Simulation summary

r2SCAN meta-GGA gives the (010) surface plane of AlScY2O6 (space group P2_1/c) (11.1 Å thick) a surface energy of 1.49 J/m2.

r2SCAN meta-GGA gives the (110) surface of V2MoPd (space group P4/mmm) (6.5 Å film) a surface energy of 2.33 J/m2.

PET-MAD-S 1.6 (machine-learned potential) gives the (11-20) surface plane of ZnCuIrSr (space group R3m) (6.4 Å thick) a surface energy of 1.24 J/m2.

r2SCAN meta-GGA predicts that the (10-10) surface plane of Sn2Al3CoZr3 (space group P-62m) (6.0 Å thick) has a surface energy of 1.11 J/m2.

HISS gives the (110) surface plane of Ag8Sc (space group I4/mmm) (18.3 Å thick) (remark: doubtful: it includes the strain energy of another functional's geometry) a surface energy of 0.83 J/m2.

r2SCAN meta-GGA predicts that the (010) surface of PtNiCu6 (space group C2/m) (9.1 Å film) has a surface energy of 1.88 J/m2.

HSE06 hybrid DFT gives the (11-20) surface plane of Ga5P2Sb3 (space group R3m) (6.2 Å thick) (remark: doubtful: it includes the strain energy of another functional's geometry) a surface energy of 0.56 J/m2.

HSE06 hybrid DFT predicts that the (001) surface plane of Sn4Pt3 (space group C2/m) (16.2 Å thick) (remark: doubtful: it includes the strain energy of another functional's geometry) has a surface energy of 0.89 J/m2.